Simulation summary

When [Ce(C2H3O2)3(H2O)4] in water (distorted tricapped trigonal prismatic, doublet, ligand bound by 5 carboxyl O; ligand, in any protonation state: acetate) is calculated with B3LYP-D4/C-PCM with no outer waters, the max. harmonic vib. freq. is 3839 cm⁻¹.